Calculated properties

Q: What does r2SCAN give for the potassium silver aluminum fluoride KAgAlF5 (Pmmm, #47)?
A: The calculated energy gap is 3.76 eV.